First-principles data

Compound, Symmetry, Case, Method, Remark, Result
Ru, No. 225, "compression ∥ [111], all other σij = 0", r²SCAN, past the first instability in r2SCAN, transverse strain ε⊥ orthogonal to [11̄0] and the load under an applied compressive strain of 6% 1.4 %; transverse strain ε⊥ orthogonal to [11̄0] and the load under an applied compressive strain of 8% 2.1 %; transverse strain ε⊥ orthogonal to [11̄0] and the load under an applied compressive strain of 10% 3.0 %; transverse strain ε⊥ orthogonal to [11̄0] and the load under an applied compressive strain of 12% 4.0 %; transverse strain ε⊥ orthogonal to [11̄0] and the load under an applied compressive strain of 14% 5.5 %; transverse strain ε⊥ orthogonal to [11̄0] and the load under an applied compressive strain of 15% 6.5 %
O₃* → O₂* + O* on Rh(211) at a MeCp precoverage of 1.7 nm⁻², -, 1.78 nm² of surface per periodic cell, harmonic transition-state theory on r2SCAN+rVV10//rev-vdW-DF2, the same calculation in rev-vdW-DF2 missed its lab check on clean surfaces' barriers; an adsorbed state may be short-lived; it may split as it lands; the layer has a lower arrangement that the search missed; no saddle was found on the path; the slab's lower magnetic state isn't used, log10 kf(200 °C) in s⁻¹ 12.5; log10 kf(300 °C) in s⁻¹ 12.6; log10 kf(400 °C) in s⁻¹ 12.8
corundum (Al₂O₃), -, "(Ga_Al + Cuᵢ) complex, charge +3, spin 1, about C1 symmetry, nucleus: Ga with 6 O at 1.85 to 2.20 Å, part of the defect, 3.78 Å from the atom with the most spin", PBEsol on HSE06 geometries, -, ⁶⁹Ga quadrupolar coupling constant CQ 16.6 MHz; N↑ − N↓ in the atom's Voronoi cell 0.003 electrons
VSi2, P6222, "free-standing 2.32 nm thick (0001) film, 11 atomic layers", r²SCAN, "magnetic here, unlike the bulk, perhaps spuriously", N(EF) 0.419 states/(eV atom)
MoSi2, -, "step along [1-10] on the (110) surface, C11b structure, unreconstructed, one layer high, from the vicinal (3 3 -2) surface with terraces 11.7 Å wide, lowest-energy edge termination in PBEsol at midway chemical potentials, whose least coordinated atom is Si with 5 neighbours, with 1 more Si atom per period than the crystal and its terraces would have", PBEsol, -, decrease in step formation energy per step period upon structural relaxation 109 meV; total coordination deficit per step period relative to the terraces (r_cut = 3.13 Å) 4; step-edge repeat length 4.51 angstrom; height difference between adjacent terraces 2.26 angstrom
"(Sc,V)-codoped HfO₂ in the non-polar Pbcn phase, with Sc on 3.12% and V on 3.12% of cation sites", -, "zero pressure, one Hf₃₀ScVO₆₄ SQS", r2SCAN+rVV10, not checked against measurements, smallest pseudocubic lattice constant 4.890 angstrom; second-longest pseudocubic lattice parameter 5.185 angstrom; longest pseudocubic axis 5.703 angstrom
one Ir adatom at the triangular-microfaceted B step of the Hf(0001) surface, -, -, r2SCAN+rVV10, "this method missed its lab check on metal adatoms; the adatom is metastable, as it's lower once it enters or rearranges the surface; the slab's magnetism may be an artefact", "adatom adsorption energy at the lower step edge, referenced to the isolated atom (negative if bound) -9.247 eV"
the gas-phase ion-pair formation e⁻ + CoCp(CO)(NMe3) → Co(CO)(NMe3)⁺ + Cp⁻ + e⁻, -, -, r2SCAN-D4//ωB97X-D3(BJ), not checked against measurements; the double hybrid and the other functionals disagree; a ground state's spin is unsure, minimum energy thermochemically required for the reaction at 0 K 7.04 eV
"bilayer MgBr₂ (parallel, AbC BcA stacking)", -, "stacking listed bottom to top, anions in uppercase", rev-vdW-DF2, not checked against measurements, valence band maximum with respect to the top-surface vacuum level -7.486 eV; conduction-band minimum (CBM) measured from the upper-surface vacuum level -2.943 eV
"hydrogen transfer from cyclo[CCHCHCHCH]* to the Sc/Si-terminated ScSi(010) surface (forming cyclo[CCCHCHCH]* + H*, axes c < a < b)", -, -, harmonic transition-state theory on rev-vdW-DF2, this method missed its lab check on barriers, "log10 kf(200 °C) in s⁻¹ 2.5; log10 kf(300 °C) in s⁻¹ 4.4; log10 kf(400 °C) in s⁻¹ 5.8; log10(k_rev/s⁻¹) at 300 °C, per site at unit coverages 3.9"
acid hydrolysis of the Hf–N bond by aqueous H₃O⁺ in the HfF₃-NH₂ cluster model of an oxidized hafnium nitride surface, -, hydrolysis in 1 M etchant with 3 extra explicit solvent waters, ωB97M-V/SMD//B3LYP-D4, this method missed its lab check; includes the metal's uptake of water; the metal may hold too few waters, "ΔG of the reactant complex vs. separated reactants (25 °C) -168.7 kJ/mol; relative free energy of the transition state with respect to the separated reactants, Hf-N scission and H transfer at 25 °C -125.5 kJ/mol; G(product complex) − G(separated reactants) at 25 °C -182.8 kJ/mol"
amorphous indium-zinc oxide (1:5 In:Zn), -, "O atom (bonded to 1 In and 3 Zn; 2.90 Å from the defect) at an O vacancy (charge +2; the missing O was bonded to 1 In and 3 Zn; nearest metals Zn at 1.7 Å, Zn at 1.9 Å, Zn at 2.5 Å, In at 2.7 Å and Zn at 3.3 Å)", HSE06 on r2SCAN geometries, "such values missed their lab check; a learned potential made the glass; includes a lasting rearrangement of the glass; the sign means little, as η is near 1", ¹⁷O quadrupolar coupling constant C_Q 2.03 MHz
glassy GeS₂, -, "one Xe atom, at one cell's bottleneck, in a ring of 12 Ge and 12 S atoms, centred 2.73 Å from the nearest atom of the undisturbed glass, closest contact Xe to S 3.35 Å, at the transition state", r2SCAN+rVV10, "a learned potential made the glass; the top is approximate, as no saddle converged", Bader topological charge of Xe 0.02 e; maximum displacement d_max of any glass atom 0.73 angstrom; glass deformation energy E_def 0.47 eV
"Si0.5Ge0.5(100), with OH on each dimer's Si and H on its Ge, on alternate sides of the row", -, "surface Si atom (bonded to O, Si and 2 Ge, and to N of the adsorbate; 1.1 Å below the adsorbate-free surface's top heavy atom) beside intact adsorbed Hf(NMe2)4, coverage 0.82 per nm²", r2SCAN ΔSCF on r2SCAN+rVV10 geometries, "its lab check passed, but had no case like this; one random arrangement of the alloy; at best metastable, as a reacted form is lower", BE(Si 2p3/2) relative to E_vac of the surface prior to adsorption (single-line experimental calibration) 105.05 eV; Si 2p3/2 relative binding energy (substrate line set to zero) 1.42 eV; initial-state Si 2p3/2 chemical shift referenced to the substrate signal 1.17 eV; final-state (screening) contribution to the Si 2p3/2 binding energy shift from the substrate line 0.25 eV
"fluorinated anatase TiO2(101), with 5.2 terminal F and 5.2 bridging F per nm²", -, "recoil ejection of F from the surface, outermost F atom with 1 F-Ti bond to the surface, recoil along the outward surface normal, 1.16 nm² cell, 0 K", r2SCAN molecular dynamics, not checked against measurements, "outward kinetic energy of escaped fluorine (estimated, 6.392 eV recoil) 0.28 eV; outward kinetic energy of escaped fluorine (estimated, 8.08 eV recoil) 2.09 eV"
AlTi₂N, No. 194, migration of the Cl interstitial, RPBE on rescaled r2SCAN geometries, not checked against measurements, diffusion barrier in the (001) plane without zero-point correction 1.34 eV; Em in the (001) plane (incl. r2SCAN ZPE) 1.32 eV
aminated monoclinic HfO₂(001) with 3.8 bridging NH₂ and 3.8 bridging OH per nm², -, "band of the Mo-Cl stretch of Cl bonded to Mo (mixed with the skeletal bend at Hf bonded to N and six O; one mode per cell) at the reacting site after the step N-H* + MoO2Cl2 → N-MoO2Cl* + HCl, cell covering 1.1 square nanometres", rev-vdW-DF2, "such values missed their lab check in r2SCAN+rVV10; the product may have lower forms; less sure, as it couples to atoms that were held", wave number (harmonic) 321 cm⁻¹
"Si(100)-(2×1), with one NH2 and one H on each dimer, and every NH2 on the same side of the row", -, "band of the antisymmetric N-H stretch of NH2 bonded to Si (2 modes per cell) at the reacting site before the step N-H* + Hf(NEtMe)4 → N-Hf(NEtMe)3* + HNEtMe, 1.2 nm² cell", PBEsol, "not checked against measurements; rough, from few k-points", "absolute IR intensity A per cell (E ∥ surface, both directions summed) 130 km/mol"
GaN, -, "(Al_Ga + Ca_Ga) complex, charge 0, spin 1/2, about C1 symmetry, nucleus: N with 4 Ga at 1.92 to 1.96 Å, 2.89 Å from the atom with the most spin", DD-PBE0 on HSE06 geometries, -, isotropic part of the nitrogen-14 hyperfine tensor 3.39 MHz; dipolar hyperfine coupling T of ¹⁴N (A∥ = A_iso + 2T) 3.70 MHz; e²Qq/h (¹⁴N) 0.30 MHz; N↑ − N↓ in the atom's Voronoi cell 0.066 electrons
hydroxylated monoclinic ZrO₂(1̄11) surface (4.5 bridging OH/nm²), -, "C atom (bonded to 3 H and Pt; one of 3 alike) of intact adsorbed Pt(MeCp)Me3, at a coverage of 0.75/nm²", PBEsol ΔSCF on r2SCAN+rVV10 geometries, not checked against measurements, core-level C 1s binding-energy shift (relative to C bonded to 3 H and Pt in gaseous Pt(MeCp)Me3) -0.63 eV
"molybdenum (110) (clean starting surface, added hydrogen coverage 14.3 nm⁻²)", -, "recoil ejection of Mo from the surface, surface-normal outward recoil, Mo with 10 Mo-Mo / 3 Mo-H bonds to the surface, 1.08 Å below the topmost atom, lateral cell 0.84 nm², 0 K", PBEsol on r2SCAN geometries, the same calculation in r2SCAN missed its lab check on differences between elements' cohesive energies, energy to remove a neutral Mo atom to infinity without relaxation 9.55 eV
GaAs, -, "(As_Ga + Hᵢ) complex, total spin moment of 1 μB in the 0 charge state and 0 μB in the -1 charge state", r²SCAN, one charge is never the lowest (negative U); such values missed their lab check, luminescence band width at 0 K for capture of a hole by the defect with charge -1 0.11 eV
interstitial O atom close to the interface of amorphous HfO₂ with single-layer MoS₂, -, "0.1 Å into the monolayer MoS2 from interface 1, bonded to 1 S at charge 0, bonded to 1 H + 1 Hf at charge -2", HSE06+D3(BJ), one site in one model; a metastable level; the defect moves or rebonds away from this site; this method missed its lab check; includes rebonding, ΔQ (-1/-2) 9.3 amu^½ Å
interstitial H in a non-crystalline In-Ga-Mg mixed oxide (In:Ga:Mg = 1:1:1 by moles of metal), -, "EF at CBM, ½H₂ as reference state, 154-atom structure no. 2", HISS, a learned potential made the glass; not checked against measurements; includes a lasting rearrangement of the glass, "defect formation energy at the lowest-energy site (q = -1, OH beside two trapped electrons) -0.40 eV"
SiH2Cl2 adsorbed on Si-terminated MnP-type RhSi(011) (axes b < a < c) precovered with 4.4 CH2CHCH2 per nm², -, 1.58 nm² cell, optB88-vdW//rev-vdW-DF2, the same calculation in rev-vdW-DF2 missed its lab check on clean surfaces, "surface binding energy of the adsorbate, Eb (negative if bound) -0.50 eV"
Pt, Fm-3m, "I migration by the interstitial mechanism, on the way I takes a site of Pt and pushes that atom out, under 1 bar of I2, as if the solution stayed dilute and no compound formed", r2SCAN+rVV10 + harmonic transition-state theory on rescaled r2SCAN geometries and vibrations, "not checked against measurements; run without spin, though r2SCAN would give the crystal moments; the small cell strains the interstitial, raising its energy; the small cell strains the saddle, raising its energy; one saddle of the network is mostly a move of host atoms, with an assumed prefactor", base-10 logarithm of the permeability in atoms per meter per second at 100 °C -90.2; base-10 logarithm of the permeability in atoms per meter per second at 400 °C -41.8; base-10 logarithm of the permeability in atoms per meter per second at 800 °C -19.4
"shorted Hf₀.₅Zr₀.₅O₂-based FeCAP (Pca21 phase, (001) orientation) with CoSi₂(001) electrodes terminated by silicon", -, "8 cation planes thick, ordered alloy, fluorite-type CoSi2 strained to fit the film, abrupt single-domain model, polarization counted from cubic fluorite, with 1/2 O removed and 1/2 N added for each outermost cation at its top interface, at the top electrode", PBEsol with a finer k-mesh on r2SCAN+rVV10 geometries, the same calculation in r2SCAN+rVV10 missed its lab check; the electrode is strained by up to 5.1%; includes any change in the interface's bonding, change in electron barrier height on polarisation reversal (pointing away from the electrode minus towards it) -0.54 eV
VN, P-6m2, "Rh migration by the vacancy mechanism, on V's site, paired with a vacancy of V", r²SCAN, -, Bader charge of Rh in the lowest-energy configuration 0.56 e; Rh magnetic moment in the lowest-energy configuration 0 Bohr magnetons; relaxation volume Ω_rel of the lowest-energy state 1.4 Å^3; shortest Rh-N distance in the lowest-energy state 2.02 angstrom
ZrHfO₄, No. 7, "(La_Hf + Sc_Hf) complex, polar orthorhombic phase, Hf and Zr in alternate (001) planes, charge -1, spin 1/2, about C1 symmetry, nucleus: Zr with 7 O at 2.02 to 2.29 Å, 2.09 Å from the atom with the most spin", HSE06, this charge is never the stable one; the isotropic part is numerically unsure by about 3 MHz; the isotropic part lacks core polarization, zirconium-91 principal hyperfine coupling (smallest in magnitude) 14.2 MHz; intermediate-magnitude principal value of the ⁹¹Zr hyperfine tensor 14.7 MHz; A(⁹¹Zr) principal value (largest in magnitude) 16.6 MHz
Al₄Sb₃As, No. 215, "Au_Al defect, ordered alloy, elemental reference states for all atomic chemical potentials", rev-vdW-DF2 with HSE06 band edges, not checked against measurements, midgap formation energy 1.80 eV; thermodynamically stable charge state at EF = E_VBM + Eg/2 -1 e
"a single O adatom on bare WC(0001), ending in W", -, -, r2SCAN+rVV10, -, "closest W separation at the diffusion saddle point (lowest-barrier hop) 2.00 angstrom; elevation above the unadsorbed surface's outermost atom at the activated state of the easiest hop 1.29 angstrom; Bader partial charge at the lowest-barrier hop's transition state -1.18 e; adatom local spin magnetic moment, magnitude, by Hirshfeld analysis at the saddle of the minimum-barrier hop 0.00 Bohr magnetons"
complex of W(C₂H₅)Br₄ with Al(C₂H₅)₂Br formed when WBr₅ and Al(C₂H₅)₃ exchange ligands in the gas phase, -, calculated as a doublet, ωB97X-D3(BJ), -, r_Al–Br (bond formed during the reaction) 2.43 angstrom; Al-Br MBO (bond formed on reaction) 0.63